Relaxed structures from a DFT study of Zn on Si's site near the interface of amorphous SiO2 on amorphous InGaZnO4 (model 2)

They can include metastable forms and reference structures, such as a clean host or a free molecule. Learned potentials proposed many of the starting structures, and made any amorphous part.

A periodic cell (Ga20In20O150Si34Zn21, net moment 2 μB), relaxed in r2SCAN:
245
Lattice="11 0 0 0 11 0 0 0 26.7144" pbc="T T T"
O 6.937 1.435 0.139
In 8.391 5.755 0.082
In 10.941 9.02 0.062
O 3.487 9.006 0.194
Zn 8.974 1.154 0.261
O 7.226 3.933 0.541
Zn 10.704 3.501 0.664
O 6.704 6.884 0.725
O 6.777 9.461 0.879
Zn 5.855 0.138 0.951
O 9.683 10.532 1.039
Ga 2.523 10.457 1.194
Zn 2.603 7.517 1.262
O 9.68 7.787 1.273
O 3.928 6.209 1.686
O 4.215 0.016 1.821
O 9.503 2.374 1.814
Zn 2.348 2.506 1.771
O 1.377 9.137 1.862
O 1.016 4.024 2.043
O 9.071 5.3 2.094
O 1.615 0.808 2.247
In 8.437 9.199 2.28
Zn 10.672 6.559 2.357
Zn 10.557 0.726 2.467
In 7.872 3.421 2.595
In 5.702 6.626 2.571
O 1.46 6.798 2.949
O 3.525 3.29 3.005
In 2.82 5.211 3.192
O 6.605 1.975 3.398
O 7.453 7.612 3.449
Ga 4.57 10.221 3.483
O 6.735 5.043 3.633
O 8.959 10.813 3.574
Ga 1.581 8.553 3.672
O 3.494 8.743 3.717
O 6.386 10.151 3.741
In 0.057 3.603 3.836
Ga 8.481 5.957 3.842
Zn 4.816 2.365 4.036
Zn 1.912 0.838 4.334
O 0.126 1.618 4.29
O 9.125 4.043 4.418
O 4.425 6.226 4.41
O 10.049 6.729 4.429
O 3.874 0.589 4.52
Ga 7.333 0.638 4.463
O 0.844 9.994 4.655
O 1.547 4.634 5.093
Zn 6.9 8.63 5.123
Zn 10.088 0.021 5.168
Ga 5.726 5.119 5.322
Ga 3.709 7.687 5.439
O 1.78 7.768 5.547
O 4.585 3.602 5.634
O 8.673 1.276 5.686
O 5.035 8.987 5.936
Ga 2.767 3.602 6.131
In 0.236 6.301 6.131
O 6.64 6.71 6.117
O 8.342 9.535 6.078
O 6.233 0.93 6.215
O 2.318 1.79 6.246
In 9.05 3.251 6.433
O 7.052 4.203 6.393
In 4.344 0.016 6.518
Ga 1.086 9.447 6.492
O 10.964 10.961 6.938
O 3.969 6.654 7.018
O 9.548 5.298 7.137
Zn 6.126 2.689 7.239
Zn 7.869 0.362 7.338
Ga 7.733 5.78 7.316
O 2.685 9.882 7.262
Ga 0.881 1.477 7.422
O 10.874 3.004 7.466
Zn 5.555 7.723 7.488
O 10.874 8.305 7.468
Ga 9.049 8.809 7.582
O 2.799 4.079 7.899
O 8.019 2.253 8.126
O 1.081 6.078 8.195
Ga 2.975 5.924 8.353
O 8.187 7.385 8.356
O 4.428 0.63 8.558
Zn 0.067 4.472 8.74
O 8.378 10.103 8.783
Zn 3.349 2.471 8.853
O 5.411 3.055 8.989
O 5.425 8.791 8.996
O 1.675 1.398 9.085
O 7.202 5.208 9.056
Ga 0.674 7.795 9.24
In 3.528 9.72 9.176
O 2.586 7.747 9.552
Ga 8.61 2.679 9.814
O 4.181 5.749 9.788
Ga 8.726 6.138 9.799
Ga 5.66 4.639 9.912
Zn 9.829 10.544 10.035
O 0.498 9.544 10.072
O 9.968 1.479 10.153
O 9.492 4.355 10.171
O 10.34 7.028 10.229
In 7.017 8.911 10.295
In 5.295 1.332 10.415
Ga 0.698 1.963 10.52
O 3.699 2.637 10.824
O 1.041 3.798 10.792
O 3.49 10.617 11.05
O 7.362 2.132 11.1
Ga 3.702 7.089 11.103
O 7.901 7.094 11.157
O 6.099 10.612 11.298
O 8.729 9.716 11.523
Ga 2.74 3.918 11.624
O 5.908 4.73 11.745
O 5.333 7.878 11.778
In 1.581 10.112 11.764
Zn 10.593 4.661 11.921
O 0.925 1.102 12.116
O 2.971 5.693 12.19
In 9.688 7.931 12.216
O 2.749 8.272 12.292
In 7.63 0.369 12.454
Zn 6.942 3.384 12.655
In 6.705 6.415 12.737
In 4.435 9.653 12.715
O 10.812 6.293 12.848
Zn 1.471 7.092 13.202
O 0.355 9.035 13.344
O 2.609 3.432 13.401
O 6.221 1.85 13.511
O 8.083 4.717 13.549
O 10.357 3.44 13.614
O 8.19 7.596 13.781
O 2.486 10.486 13.818
O 8.99 0.653 13.874
In 1 2.106 13.913
O 5.653 10.48 14.145
In 3.469 5.129 14.204
O 5.232 6.365 14.302
Si 1.191 9.848 14.518
Si 9.191 4.079 14.579
Si 5.664 0.975 14.764
O 0.219 0.079 15.003
O 2.198 6.522 15.126
Si 9.578 10.941 15.161
O 4.207 1.482 15.281
Si 8.16 8.12 15.308
O 9.1 9.422 15.384
O 8.348 3.01 15.472
Si 5.341 7.333 15.632
O 6.583 8.329 15.644
O 1.737 2.502 15.748
O 9.874 5.027 15.726
O 4.028 8.264 15.727
O 1.464 8.934 15.82
O 4.054 4.001 16.009
O 6.656 1.105 16.056
Si 3.266 2.459 16.131
Si 2.53 7.765 16.138
O 9.247 0.756 16.507
Si 8.036 1.818 16.512
O 8.615 7.12 16.467
O 5.387 6.23 16.819
Si 9.376 5.832 17.044
Si 4.846 4.784 17.253
O 3.307 2.148 17.713
O 2.567 7.503 17.723
O 6.014 3.863 17.797
O 8.018 2.347 18.043
O 8.37 4.972 17.982
O 10.544 6.351 18.021
O 3.753 5.007 18.38
Si 7.459 3.772 18.538
O 0.78 1.359 18.631
Si 2.29 1.932 18.938
O 9.81 10.245 19.163
Si 2.414 7.85 19.302
Si 10.855 0.427 19.64
O 1.962 3.473 19.579
Si 10.627 6.791 19.602
O 0.872 7.827 19.694
O 3.049 9.288 19.692
O 3.12 0.958 19.903
Si 3.782 5.265 19.958
O 7.299 3.812 20.141
O 9.403 7.769 20.069
O 3.117 6.695 20.2
Si 9.161 9.324 20.389
O 9.908 1.417 20.54
O 10.727 5.513 20.523
O 0.977 10.659 20.523
O 2.991 3.909 20.55
Si 2.577 10.578 20.566
O 5.209 5.271 20.668
O 7.573 9.403 20.787
Zn 0.433 3.962 21.02
Si 6.428 4.446 21.358
O 9.761 10.116 21.729
Si 9.346 0.714 21.915
O 1.069 2.494 21.869
O 7.722 0.699 22.039
O 3.077 10.536 22.077
O 7.323 5.438 22.235
Si 7.167 10.151 22.192
O 5.737 3.296 22.258
O 5.578 9.99 22.331
Si 4.317 10.655 23.085
O 10.005 1.454 23.177
Si 0.505 2.114 23.293
O 8.854 7.338 23.341
O 9.617 4.881 23.394
O 4.779 1.149 23.468
Si 8.275 5.821 23.496
Si 5.223 2.679 23.645
O 7.815 9.663 23.602
O 1.398 1.088 24.18
O 3.88 3.415 24.236
O 0.524 3.417 24.261
O 0.9 5.959 24.298
Si 8.843 8.63 24.324
O 3.852 9.911 24.432
Si 10.771 4.805 24.511
O 6.402 2.862 24.756
O 3.154 7.334 24.835
O 10.257 9.177 24.825
O 7.571 5.598 24.903
Si 1.993 6.356 25.423
Si 3.951 8.635 25.41
O 5.53 8.284 25.46
O 8.112 8.169 25.729
Si 1.19 1.218 25.779
Si 3.411 3.525 25.779
O 2.679 4.95 25.99
O 10.207 4.844 26.052
O 10.771 1.804 26.278
O 2.369 2.329 26.34
Si 6.332 2.91 26.38
O 1.48 10.756 26.392
Si 6.715 8.226 26.524
O 1.231 7.146 26.612
O 4.732 3.187 26.703

A periodic cell (Ga20In20O150Si34Zn21, charge -1, net moment 1 μB), relaxed in r2SCAN:
245
Lattice="11 0 0 0 11 0 0 0 26.7144" pbc="T T T"
O 6.979 1.426 0.147
In 8.425 5.739 0.063
In 10.996 9.033 0.07
Zn 9.022 1.154 0.246
O 3.532 9.049 0.166
O 7.254 3.92 0.531
Zn 10.744 3.5 0.642
O 6.728 6.872 0.732
O 6.804 9.449 0.908
Zn 5.892 0.131 0.955
O 9.739 10.541 1.013
Zn 2.663 7.552 1.243
Ga 2.555 10.492 1.163
O 9.747 7.811 1.311
Zn 2.372 2.525 1.746
O 3.962 6.236 1.699
O 4.245 0.035 1.82
O 9.546 2.397 1.825
O 1.45 9.148 1.855
O 1.036 4.056 2.042
O 9.089 5.316 2.086
O 1.639 0.829 2.218
In 8.494 9.222 2.27
Zn 10.719 6.551 2.351
Zn 10.57 0.713 2.467
In 7.89 3.428 2.584
In 5.733 6.649 2.579
O 3.543 3.31 2.991
O 1.492 6.81 2.966
In 2.842 5.226 3.19
O 6.61 1.996 3.386
O 7.473 7.629 3.455
Ga 4.576 10.251 3.489
O 6.756 5.058 3.637
O 8.944 10.806 3.556
Ga 1.632 8.568 3.666
O 3.54 8.747 3.732
In 0.056 3.591 3.804
Ga 8.501 5.975 3.828
O 6.376 10.177 3.774
Zn 4.825 2.378 4.042
Zn 1.919 0.82 4.299
O 0.158 1.627 4.286
Ga 7.375 0.658 4.438
O 9.146 4.07 4.409
O 4.441 6.244 4.42
O 10.068 6.736 4.431
O 3.868 0.613 4.517
O 0.918 9.999 4.643
O 1.537 4.631 5.091
Zn 6.894 8.666 5.119
Zn 10.084 0.075 5.17
Ga 5.734 5.134 5.325
Ga 3.728 7.702 5.462
O 4.571 3.635 5.615
O 1.799 7.763 5.563
O 8.635 1.339 5.663
O 5.038 9.004 5.977
Ga 2.764 3.614 6.139
In 0.246 6.32 6.124
O 6.65 6.728 6.119
O 8.319 9.564 6.093
O 6.177 0.959 6.247
O 2.359 1.796 6.293
In 9.039 3.246 6.418
O 7.045 4.222 6.401
In 4.313 0.058 6.532
Ga 1.091 9.473 6.481
O 3.983 6.663 7.04
O 10.983 10.963 6.952
O 9.552 5.306 7.125
Zn 7.856 0.394 7.299
Zn 6.142 2.692 7.261
Ga 7.738 5.792 7.314
O 2.693 9.876 7.277
Ga 0.884 1.482 7.423
O 10.886 3.02 7.435
O 10.865 8.312 7.445
Zn 5.575 7.738 7.497
Ga 9.047 8.838 7.578
O 2.795 4.112 7.9
O 8.036 2.281 8.13
O 1.063 6.095 8.19
O 8.193 7.402 8.347
Ga 2.964 5.952 8.366
O 4.417 0.618 8.599
Zn 0.019 4.496 8.7
O 8.364 10.128 8.778
Zn 3.334 2.499 8.861
O 5.392 3.069 8.995
O 1.665 1.427 9.095
O 7.177 5.249 9.056
O 5.408 8.734 9.055
Ga 0.651 7.816 9.228
In 3.534 9.716 9.192
O 2.562 7.748 9.554
Ga 8.597 2.706 9.806
O 4.144 5.749 9.822
Ga 8.696 6.178 9.813
Ga 5.641 4.651 9.91
O 0.491 9.58 10.02
Zn 9.823 10.581 10.012
O 9.959 1.514 10.157
O 9.477 4.392 10.154
O 10.309 7.076 10.232
In 7.021 8.959 10.298
In 5.271 1.358 10.434
Ga 0.69 2.001 10.519
O 3.674 2.649 10.842
O 1.031 3.83 10.804
O 7.352 2.163 11.087
Ga 3.675 7.087 11.14
O 3.475 10.593 11.075
O 7.856 7.129 11.17
O 6.086 10.633 11.295
O 8.72 9.746 11.509
Ga 2.73 3.937 11.647
O 5.909 4.745 11.735
In 1.542 10.124 11.735
Zn 10.564 4.672 11.919
O 5.274 7.877 11.873
O 0.896 1.115 12.1
O 2.975 5.695 12.25
In 9.641 7.953 12.244
O 2.672 8.271 12.282
In 7.621 0.402 12.431
Zn 6.947 3.408 12.656
O 10.764 6.308 12.842
In 6.662 6.422 12.77
In 4.355 9.641 12.788
Zn 1.457 7.029 13.18
O 0.263 9.095 13.273
O 6.198 1.849 13.444
O 2.558 3.43 13.406
O 8.082 4.759 13.52
O 10.329 3.474 13.602
O 8.978 0.723 13.84
O 8.134 7.607 13.807
O 2.41 10.498 13.801
In 0.939 2.105 13.901
O 5.586 10.508 14.172
In 3.436 5.053 14.301
O 5.255 6.202 14.402
Si 1.099 9.861 14.474
Si 9.171 4.122 14.578
Si 5.601 1.031 14.722
O 0.144 0.078 15.007
O 4.15 1.622 15.133
O 2.133 6.488 15.08
Si 9.5 10.99 15.15
Si 8.119 8.12 15.344
O 8.944 9.498 15.338
O 8.293 3.052 15.426
O 3.977 8.241 15.534
O 1.643 2.507 15.725
O 9.852 5.048 15.737
Si 5.255 7.248 15.682
O 6.542 8.186 15.745
O 1.38 8.893 15.723
O 6.571 1.19 16.022
Si 2.486 7.768 16.038
Si 3.169 2.417 16.135
O 3.849 4.005 16.209
O 9.152 0.802 16.488
Si 7.959 1.885 16.491
O 8.761 7.211 16.485
O 5.039 6.264 16.945
Si 9.404 5.86 17.081
Si 4.628 4.79 17.478
O 3.222 1.801 17.601
O 2.558 7.561 17.613
O 5.939 3.963 17.832
O 8.298 5.052 17.942
O 7.936 2.429 18.003
O 10.576 6.294 18.09
O 0.725 0.823 18.403
Si 7.399 3.852 18.532
Si 2.035 1.802 18.729
O 3.665 4.879 18.732
O 1.47 3.263 18.983
Si 2.559 7.993 19.183
O 9.802 9.92 19.226
O 2.979 9.53 19.426
Si 10.835 0.149 19.585
Si 10.819 6.662 19.679
O 1.089 7.665 19.727
O 2.901 1.118 19.928
O 3.647 7.135 19.983
O 7.326 3.851 20.137
Si 3.811 5.55 20.229
O 9.598 7.552 20.305
O 9.901 1.208 20.413
Si 9.229 9.097 20.542
Si 2.534 10.668 20.509
O 10.98 5.352 20.565
O 0.938 10.544 20.619
Zn 1.243 3.988 20.743
O 5.337 5.396 20.711
O 7.64 9.157 20.927
O 2.803 4.901 21.27
Si 6.479 4.492 21.369
O 1.176 2.429 21.78
O 9.786 10.006 21.821
Si 9.398 0.63 21.851
O 7.769 0.594 21.986
O 3.172 10.504 21.965
Si 7.226 10.06 22.237
O 5.79 3.322 22.254
O 7.397 5.449 22.257
O 5.637 9.924 22.353
Si 4.361 10.637 23.021
O 10.064 1.458 23.057
Si 0.567 2.121 23.185
O 4.823 1.137 23.397
O 9.649 4.906 23.419
O 8.888 7.359 23.381
Si 8.32 5.836 23.516
Si 5.258 2.667 23.61
O 7.835 9.677 23.703
O 1.409 1.089 24.143
O 0.57 3.41 24.19
O 3.918 3.384 24.229
O 0.953 5.962 24.31
Si 8.889 8.639 24.371
O 3.869 9.91 24.379
Si 10.832 4.796 24.483
O 6.427 2.827 24.747
O 3.214 7.335 24.848
O 7.583 5.609 24.913
O 10.308 9.18 24.852
Si 2.049 6.354 25.423
Si 3.996 8.659 25.383
O 5.581 8.32 25.463
Si 1.203 1.231 25.731
Si 3.448 3.514 25.761
O 8.173 8.153 25.784
O 10.262 4.835 26.038
O 2.74 4.949 25.991
O 10.79 1.822 26.254
O 2.383 2.338 26.324
Si 6.362 2.891 26.367
O 1.507 10.777 26.368
Si 6.752 8.222 26.539
O 1.29 7.143 26.62
O 4.762 3.164 26.7

A periodic cell (Ga20In20O150Si34Zn21), relaxed in r2SCAN:
245
Lattice="11 0 0 0 11 0 0 0 26.7144" pbc="T T T"
In 10.948 9.023 0.038
O 6.956 1.45 0.146
In 8.406 5.78 0.088
O 3.498 9.005 0.186
Zn 8.996 1.153 0.263
O 7.238 3.949 0.544
Zn 10.715 3.503 0.659
O 6.706 6.898 0.725
O 6.781 9.475 0.871
Zn 5.87 0.16 0.971
O 9.712 10.525 0.994
Ga 2.526 10.457 1.179
Zn 2.613 7.52 1.255
O 9.683 7.777 1.253
O 3.936 6.213 1.688
O 4.218 0.017 1.812
O 9.519 2.386 1.826
Zn 2.353 2.5 1.775
O 1.393 9.127 1.852
O 1.022 4.034 2.044
O 9.079 5.31 2.099
O 1.611 0.804 2.215
Zn 10.682 6.57 2.349
In 8.456 9.216 2.253
Zn 10.548 0.696 2.47
In 7.876 3.429 2.595
In 5.707 6.634 2.571
O 3.531 3.297 2.997
O 1.463 6.794 2.957
In 2.822 5.211 3.191
O 6.596 1.983 3.371
O 7.453 7.623 3.44
Ga 4.562 10.234 3.482
O 8.935 10.791 3.544
O 6.742 5.053 3.635
Ga 1.605 8.556 3.665
O 3.515 8.733 3.707
O 6.368 10.17 3.748
In 0.043 3.584 3.813
Ga 8.484 5.972 3.838
Zn 4.817 2.366 4.043
Zn 1.903 0.808 4.305
O 0.143 1.618 4.283
Ga 7.364 0.65 4.429
O 9.135 4.069 4.418
O 4.428 6.232 4.407
O 10.048 6.747 4.433
O 3.855 0.601 4.505
O 0.901 9.991 4.642
O 1.528 4.622 5.09
Zn 6.89 8.662 5.105
Zn 10.071 0.061 5.168
Ga 5.721 5.127 5.324
Ga 3.714 7.693 5.441
O 4.565 3.623 5.616
O 1.787 7.754 5.551
O 8.627 1.332 5.654
O 5.026 8.996 5.941
Ga 2.755 3.596 6.133
In 0.237 6.313 6.119
O 6.648 6.721 6.107
O 8.313 9.557 6.088
O 6.175 0.948 6.23
O 2.345 1.781 6.287
In 9.032 3.233 6.423
O 7.039 4.214 6.397
In 4.309 0.048 6.513
Ga 1.083 9.465 6.477
O 3.981 6.653 7.017
O 10.97 10.95 6.955
O 9.553 5.296 7.125
Zn 6.137 2.681 7.246
Zn 7.853 0.381 7.291
Ga 7.736 5.786 7.303
O 2.688 9.87 7.262
Ga 0.875 1.466 7.424
O 10.878 3.004 7.439
Zn 5.566 7.738 7.471
O 10.868 8.305 7.452
Ga 9.049 8.831 7.571
O 2.79 4.091 7.897
O 8.034 2.26 8.136
O 1.074 6.085 8.181
Ga 2.971 5.93 8.343
O 8.202 7.392 8.338
O 4.41 0.629 8.574
Zn 0.031 4.484 8.691
O 8.368 10.117 8.777
Zn 3.326 2.477 8.854
O 5.401 3.069 8.984
O 7.192 5.233 9.048
O 5.422 8.773 9.002
O 1.655 1.403 9.098
Ga 0.664 7.803 9.223
In 3.537 9.72 9.169
O 2.573 7.756 9.543
Ga 8.604 2.69 9.81
O 4.168 5.757 9.787
Ga 8.718 6.156 9.787
Ga 5.652 4.649 9.896
Zn 9.821 10.568 10.016
O 0.473 9.543 10.075
O 9.957 1.496 10.188
O 9.49 4.372 10.153
O 10.338 7.032 10.222
In 7.022 8.942 10.277
In 5.298 1.363 10.394
Ga 0.691 1.976 10.531
O 3.689 2.631 10.833
O 1.04 3.804 10.811
O 3.475 10.599 11.047
O 7.353 2.153 11.101
Ga 3.69 7.093 11.1
O 7.893 7.12 11.141
O 6.089 10.637 11.277
O 8.719 9.735 11.514
Ga 2.74 3.913 11.632
O 5.908 4.749 11.73
O 5.318 7.891 11.78
In 1.568 10.114 11.754
Zn 10.592 4.68 11.904
O 0.927 1.105 12.122
O 2.969 5.693 12.19
In 9.681 7.949 12.2
O 2.731 8.267 12.286
In 7.615 0.386 12.443
Zn 6.933 3.403 12.651
In 6.697 6.435 12.72
In 4.417 9.658 12.712
O 10.794 6.307 12.842
Zn 1.458 7.091 13.197
O 0.341 9.046 13.332
O 2.607 3.439 13.413
O 6.211 1.869 13.505
O 8.079 4.734 13.538
O 10.352 3.452 13.602
O 8.18 7.614 13.765
O 2.483 10.479 13.812
O 8.979 0.657 13.861
In 0.99 2.119 13.912
O 5.651 10.496 14.123
In 3.465 5.138 14.203
O 5.23 6.368 14.293
Si 1.182 9.853 14.508
Si 9.185 4.093 14.567
Si 5.656 0.988 14.753
O 0.212 0.086 14.991
O 2.189 6.526 15.121
Si 9.57 10.948 15.149
O 4.199 1.488 15.273
Si 8.15 8.13 15.294
O 9.092 9.43 15.378
O 8.34 3.022 15.457
Si 5.333 7.343 15.619
O 6.573 8.341 15.63
O 1.728 2.503 15.749
O 9.872 5.035 15.716
O 4.018 8.272 15.704
O 1.45 8.935 15.809
O 6.65 1.116 16.043
O 4.048 4.009 16.003
Si 3.26 2.467 16.125
Si 2.522 7.773 16.129
O 8.6 7.12 16.447
O 9.241 0.768 16.492
Si 8.031 1.83 16.499
O 5.372 6.244 16.81
Si 9.372 5.843 17.033
Si 4.841 4.794 17.247
O 3.306 2.159 17.707
O 2.572 7.517 17.714
O 6.017 3.88 17.785
O 8.014 2.358 18.03
O 8.375 4.981 17.977
O 10.54 6.374 18.002
O 3.753 5.011 18.378
Si 7.459 3.783 18.53
O 0.78 1.368 18.625
Si 2.289 1.943 18.932
O 9.813 10.256 19.155
Si 2.418 7.861 19.296
Si 10.857 0.437 19.636
O 1.958 3.483 19.573
Si 10.627 6.802 19.588
O 0.876 7.832 19.685
O 3.051 9.298 19.687
O 3.122 0.969 19.894
Si 3.781 5.271 19.957
O 7.297 3.819 20.133
O 9.406 7.78 20.058
O 3.126 6.707 20.192
Si 9.163 9.334 20.381
O 9.91 1.427 20.537
O 2.983 3.919 20.547
O 10.72 5.516 20.499
O 0.98 10.669 20.517
Si 2.58 10.59 20.561
O 5.206 5.268 20.671
O 7.576 9.414 20.779
Zn 0.426 3.973 21.017
Si 6.426 4.441 21.358
O 9.765 10.124 21.721
Si 9.349 0.721 21.912
O 1.067 2.507 21.866
O 7.726 0.707 22.034
O 3.084 10.554 22.07
O 7.318 5.428 22.242
Si 7.17 10.159 22.186
O 5.741 3.284 22.253
O 5.582 9.997 22.322
Si 4.322 10.659 23.082
O 10.01 1.458 23.175
Si 0.508 2.123 23.291
O 8.837 7.34 23.326
O 9.62 4.89 23.394
O 4.791 1.146 23.484
Si 8.273 5.822 23.498
Si 5.235 2.679 23.649
O 7.821 9.671 23.595
O 1.407 1.1 24.174
O 3.894 3.419 24.238
O 0.524 3.424 24.26
O 0.908 5.961 24.295
Si 8.846 8.631 24.313
O 3.85 9.903 24.419
Si 10.774 4.813 24.512
O 6.416 2.869 24.756
O 3.165 7.328 24.83
O 10.27 9.157 24.799
O 7.58 5.604 24.912
Si 2.002 6.355 25.42
O 5.539 8.289 25.449
Si 3.958 8.633 25.402
O 8.117 8.179 25.723
Si 1.204 1.221 25.774
Si 3.424 3.527 25.78
O 2.686 4.949 25.99
O 10.214 4.853 26.054
O 10.788 1.815 26.278
O 2.385 2.328 26.339
Si 6.349 2.922 26.382
O 1.495 10.751 26.367
Si 6.719 8.239 26.519
O 1.241 7.144 26.608
O 4.747 3.195 26.704

A periodic cell (Ga20In20O150Si34Zn21, charge +1, net moment 1 μB), relaxed in r2SCAN:
245
Lattice="11 0 0 0 11 0 0 0 26.7144" pbc="T T T"
In 8.395 5.711 0.043
O 6.967 1.415 0.139
In 0.009 9.026 0.091
Zn 9.004 1.178 0.242
O 3.525 9.05 0.172
O 7.243 3.905 0.524
Zn 10.732 3.508 0.641
O 6.722 6.863 0.726
Zn 5.876 0.118 0.934
O 6.802 9.441 0.908
O 9.721 10.57 1.065
Zn 2.66 7.546 1.242
Ga 2.559 10.491 1.171
O 9.752 7.842 1.332
Zn 2.357 2.531 1.733
O 3.954 6.221 1.683
O 4.247 0.032 1.83
O 9.538 2.389 1.813
O 1.443 9.157 1.857
O 1.023 4.051 2.038
O 9.085 5.318 2.065
O 1.633 0.833 2.226
Zn 10.712 6.545 2.346
In 8.457 9.194 2.292
Zn 10.577 0.725 2.491
In 7.889 3.422 2.579
In 5.725 6.624 2.567
O 1.492 6.814 2.946
O 3.518 3.303 2.992
In 2.835 5.228 3.184
O 6.606 2.005 3.405
O 7.464 7.615 3.45
Ga 4.599 10.239 3.493
O 9.019 10.813 3.54
O 6.76 5.048 3.626
Ga 1.627 8.563 3.665
O 3.541 8.75 3.729
In 0.072 3.588 3.817
Ga 8.501 5.961 3.82
O 6.42 10.182 3.766
Zn 4.806 2.381 4.028
Zn 1.924 0.825 4.332
O 0.133 1.601 4.258
O 9.146 4.045 4.393
O 4.444 6.235 4.406
O 10.073 6.712 4.415
O 3.889 0.598 4.526
Ga 7.308 0.688 4.503
O 0.889 9.993 4.645
O 1.54 4.635 5.079
Zn 6.914 8.637 5.127
Zn 10.053 10.974 5.204
Ga 5.736 5.128 5.316
Ga 3.737 7.697 5.449
O 1.804 7.762 5.545
O 4.578 3.623 5.616
O 8.66 1.29 5.667
O 5.064 8.998 5.957
O 8.423 9.526 6.003
Ga 2.766 3.617 6.128
In 0.245 6.317 6.122
O 6.651 6.722 6.109
O 6.211 0.95 6.242
O 2.321 1.805 6.233
In 9.043 3.25 6.405
O 7.051 4.215 6.383
In 4.342 0.03 6.534
Ga 1.108 9.453 6.48
O 10.99 10.966 6.931
O 3.983 6.658 7.022
O 9.551 5.306 7.105
Zn 6.125 2.717 7.26
Ga 7.741 5.788 7.307
O 2.705 9.872 7.262
Zn 7.868 0.427 7.353
Ga 0.884 1.494 7.41
O 10.883 3.025 7.418
O 10.879 8.309 7.436
Zn 5.571 7.719 7.501
Ga 9.059 8.824 7.555
O 2.797 4.105 7.889
O 8.031 2.301 8.112
O 1.066 6.088 8.179
O 8.19 7.404 8.329
Ga 2.967 5.949 8.357
O 4.421 0.622 8.579
Zn 0.028 4.492 8.704
O 8.373 10.123 8.733
Zn 3.34 2.507 8.867
O 5.39 3.066 8.999
O 7.18 5.244 9.046
O 5.412 8.754 9.03
O 1.669 1.432 9.073
Ga 0.658 7.811 9.226
In 3.529 9.715 9.187
O 2.568 7.743 9.537
Ga 8.6 2.712 9.8
O 4.159 5.755 9.802
Ga 8.699 6.177 9.805
Ga 5.647 4.651 9.914
O 0.508 9.585 9.995
Zn 9.828 10.566 9.992
O 9.959 1.504 10.116
O 9.482 4.391 10.14
O 10.307 7.082 10.219
In 7.003 8.938 10.308
In 5.26 1.346 10.442
Ga 0.685 1.992 10.504
O 3.669 2.641 10.843
O 1.026 3.821 10.796
O 7.354 2.162 11.071
Ga 3.68 7.08 11.127
O 3.483 10.6 11.064
O 7.856 7.118 11.166
O 6.09 10.627 11.291
O 8.72 9.739 11.477
Ga 2.717 3.919 11.654
O 5.901 4.741 11.739
In 1.546 10.126 11.723
Zn 10.561 4.669 11.913
O 5.282 7.871 11.857
O 0.891 1.114 12.087
O 2.971 5.685 12.23
In 9.634 7.949 12.24
O 2.679 8.268 12.264
In 7.639 0.402 12.406
Zn 6.942 3.4 12.653
O 10.757 6.305 12.833
In 6.666 6.416 12.773
In 4.361 9.636 12.776
Zn 1.448 7.035 13.154
O 0.263 9.09 13.257
O 6.201 1.83 13.428
O 2.552 3.428 13.423
O 8.087 4.763 13.498
O 10.331 3.473 13.601
O 8.985 0.74 13.822
O 8.122 7.621 13.809
O 2.41 10.497 13.784
In 0.927 2.097 13.897
O 5.595 10.481 14.171
In 3.443 5.073 14.27
O 5.265 6.195 14.419
Si 1.097 9.862 14.455
Si 9.166 4.125 14.564
Si 5.62 1.006 14.709
O 0.143 0.077 14.991
Si 9.497 0.006 15.135
O 4.165 1.594 15.131
O 2.131 6.493 15.06
Si 8.117 8.134 15.346
O 8.913 9.528 15.335
O 8.268 3.066 15.407
O 3.982 8.24 15.539
O 1.647 2.439 15.741
O 9.846 5.042 15.735
Si 5.252 7.238 15.701
O 1.381 8.904 15.712
O 6.551 8.154 15.79
O 6.584 1.175 16.012
Si 2.483 7.773 16.012
Si 3.184 2.41 16.097
O 3.836 3.999 16.189
O 9.176 0.836 16.473
Si 7.961 1.895 16.473
O 8.814 7.246 16.476
O 4.989 6.256 16.967
Si 9.39 5.867 17.062
Si 4.593 4.772 17.469
O 3.275 1.859 17.608
O 2.531 7.562 17.593
O 5.899 3.961 17.867
O 8.256 5.082 17.914
O 7.932 2.451 17.984
O 10.565 6.255 18.101
O 0.707 1.002 18.467
Si 7.385 3.866 18.517
Si 2.132 1.778 18.733
O 3.592 4.817 18.729
O 1.548 3.309 19.013
Si 2.561 7.996 19.151
O 9.806 9.991 19.218
O 2.976 9.532 19.42
Si 10.815 0.223 19.613
Si 10.809 6.706 19.652
O 1.098 7.673 19.725
O 2.949 1.11 19.945
O 3.648 7.122 19.936
O 7.35 3.864 20.127
Si 3.815 5.547 20.201
O 9.599 7.6 20.268
O 9.88 1.268 20.444
Si 9.221 9.144 20.521
Si 2.546 10.653 20.521
O 10.997 5.402 20.583
O 0.945 10.593 20.594
O 5.333 5.371 20.668
O 7.637 9.183 20.913
Zn 1.204 4.078 20.965
O 2.823 4.924 21.285
Si 6.495 4.499 21.355
O 1.114 2.428 21.768
O 9.786 10.044 21.803
Si 9.357 0.654 21.866
O 7.736 0.602 21.996
O 3.155 10.489 21.981
O 7.4 5.488 22.225
Si 7.206 10.059 22.237
O 5.8 3.344 22.252
O 5.62 9.906 22.353
Si 4.357 10.636 23.03
O 10.029 1.476 23.074
Si 0.529 2.116 23.211
O 4.819 1.145 23.357
O 9.648 4.91 23.394
O 8.917 7.367 23.39
Si 8.32 5.85 23.497
Si 5.259 2.671 23.599
O 7.831 9.673 23.692
O 1.393 1.09 24.139
O 0.577 3.434 24.158
O 3.911 3.38 24.214
O 0.941 5.976 24.3
Si 8.882 8.647 24.382
O 3.868 9.933 24.397
Si 10.82 4.812 24.476
O 6.422 2.817 24.74
O 3.202 7.35 24.841
O 7.574 5.605 24.884
O 10.282 9.228 24.888
Si 2.042 6.364 25.415
Si 3.99 8.667 25.387
O 5.574 8.324 25.463
Si 1.194 1.23 25.735
Si 3.439 3.517 25.747
O 8.166 8.142 25.784
O 10.246 4.83 26.023
O 2.73 4.952 25.97
O 10.774 1.825 26.233
O 2.369 2.342 26.313
Si 6.347 2.88 26.359
O 1.493 10.78 26.38
Si 6.744 8.214 26.538
O 1.281 7.146 26.616
O 4.749 3.159 26.688
